Calculated properties

When an N atom (bonded to 1 Al at 1.92 Å and 3 Ga at 1.94 to 1.97 Å; 3.2 Å from the defect's centre; 1.0 Å into the Al0.25Ga0.75N from the interface at the Ga face (0001) of GaN) at an N vacancy (charge +1; 1.6 Å into the GaN from the interface at the Ga face (0001) of GaN) in a stack of pseudomorphic Al0.25Ga0.75N/GaN(0001) is calculated with PBEsol ΔSCF on HSE06 geometries (remark: atoms' shifts narrowly missed their lab check; one small model of the interface; the alloy is an ordered stand-in; includes this model's interface dipole), the ΔE_B(N 1s) with respect to the mean E_B inside the GaN without the defect is 0.33 eV, the initial-state contribution to the N 1s core-level shift relative to the mean line position inside defect-free GaN is 0.35 eV and the screening part of ΔBE(N 1s) vs. avg. BE inside defect-free GaN is -0.02 eV.
When pyridine adsorbed on Si(111), with one OH on each top Si atom (undissociated, 0.87 molecules/nm²) is calculated with RPBE-D3//r2SCAN+rVV10 (remark: not checked against measurements; an idealized termination), the adsorption energy (negative if bound) is -0.66 eV.
When thermal ALD of CuAl on Al/Cu-terminated η2-CuAl(001) (axes b < c < a) from Cu(hfac)(vtms), then Al(CH3CH(CH2)CH3)3 (doses: 10 Pa for 2 s then 100 Pa for 10 s, with 5 s purges, hfac: hexafluoroacetylacetonate, vtms: vinyltrimethylsilane, SiC5H12) is calculated with a mean-field microkinetic model on r2SCAN+rVV10//rev-vdW-DF2 (worse than guessing on published processes) (remark: this model missed its lab check; the precursor already loosens a ligand as it lands; the model has no sink for the precursor's carbon, so any that stays limits growth; saturation is unsure, as dense layers rebuild the surface; no growth of CuAl, with solid Al2O3 favoured; that may be false, as this functional puts deposition too far uphill; the co-reactant alone keeps depositing its own metal), the net growth per cycle (GPC) of Al at 100 °C is 0.00 atoms/nm², the net growth per cycle (GPC) of Cu at 100 °C is 0.00 atoms/nm², the net growth per cycle (GPC) of Al at 200 °C is 0.0082 atoms/nm², the net growth per cycle (GPC) of Cu at 200 °C is 0.00 atoms/nm², the net growth per cycle (GPC) of Al at 300 °C is 0.27 atoms/nm² and the net growth per cycle (GPC) of Cu at 300 °C is 0.00 atoms/nm².
When the Zr_Al defect in B3 aluminum antimonide (q = +1, without phonon-carrier scattering) is calculated with PBEsol (partly with r2SCAN force constants) + T-matrix and Boltzmann transport (remark: the same calculation in r2SCAN missed its lab check on dopants that give free carriers; the defect's scattering is probably a little low), the critical defect concentration for a 10% drop in κ_L at 300 K is 2.4e+18 cm^-3 and the critical defect concentration for a 50% drop in κ_L at 300 K is 5e+19 cm^-3.
When the etch step (*Ge)2(*GeH)GeH + HF(g) + H2O(g) → (*Ge)2GeHF + *GeH2 + H2O(g) (HF breaking the Ge-Ge dimer bond, with H2O as the proton's relay) on hydrogen-passivated Ge(100)-2×1 surface with one hydrogen atom on each dimer atom (in-plane cell area of 1.28 nm²) is calculated with rev-vdW-DF2//r2SCAN+rVV10 (remark: r2SCAN+rVV10 missed its lab check on barriers), the energy barrier from the adsorbed reactants to the transition state is 1.37 eV.
We ran optB88-vdW//rev-vdW-DF2 on the reaction Si3H8* → SiH3SiH2SiH2* + H* on Si-terminated tetragonal MoSi2(112) precovered with 1.8 C6H6 per nm² (1.65 nm² cell) (remark: the same calculation in rev-vdW-DF2 missed its lab check on clean surfaces' barriers; an adsorbed state may be short-lived) and found that its E_TS − E(separately adsorbed products) is 1.49 eV.
We ran RPBE on r2SCAN+rVV10 geometries on one Sr atom on suspended single-layer 1H-WS2 with a vacancy cluster of one W plus three nearest-neighbour S atoms, cut from the top face (remark: not checked against measurements; leaving the opening costs more) and found that its penetration barrier from above, relative to the landing site is 2.01 eV and its energy barrier for penetration through the sheet from below, measured from the landing site is 2.04 eV.
When a single Au adatom at an A step (with a square microfacet) of Ru(0001) is calculated with PBEsol (remark: the same calculation in r2SCAN+rVV10 missed its lab check on barriers), the upper-terrace diffusion barrier (hopping) is 0.114 eV, the E_d for hopping along the lower side of the step edge is 0.458 eV, the step-descent barrier by hopping, from the upper step edge is 0.311 eV and the Ehrlich-Schwoebel (ES) barrier, hopping mechanism, as descent saddle minus terrace saddle is 0.132 eV.